1. Ga2InSbAs2 in P3m1, (11-20) facet, slab thickness = 10.7 Å: PBE+D3 electron affinity 4.11 eV
2. TaNbCN in Pm: AM05 density of states within about 0.4 eV of the Fermi level 0.508 states/eV per atom
3. SnSi5C6 in Cm, B_{Si} defect (site 3 of 5), 1 out of 10: DFT-PBE (remark: doubtful: it includes the strain energy of another functional's geometry) substitution energy 2.09 eV
4. TiAl2GaO6 in R3: RPBE (remark: doubtful: it includes the strain energy of another functional's geometry) energy of mixing from TiAl3O6 and TiGa3O6 in the R3 structure 11.06 meV/atom
5. ZrO2 (zirconia) in P4_2/nmc, (100) facet, slab thickness = 16.3 Å: SevenNet-l3i5 (machine-learned potential) surface energy 1.05 J/m2 [measured: ZrO2 (tetragonal, P42/nmc): mean surface energy 0.9 J/m² (nanostructure, surface enthalpy, nanocrystalline samples, area from XRD crystallite size, oxide melt solution calorimetry)]
6. BiInAsSb in R3m, (11-20) surface, 8.2 Å film: DFT (LDA) (remark: doubtful: it includes the strain energy of another functional's geometry) surface energy 0.49 J/m2
7. NiPdRuSi6 in I4mm, (100) facet, slab thickness = 5.9 Å: DFT-PBE density of states within about 0.2 eV of the Fermi level 0.406 states/eV per atom
8. Pb2SeTe in Pmc2_1, (110) facet, slab thickness = 12.7 Å: DFT-PBEsol (remark: doubtful) surface energy 0.14 J/m2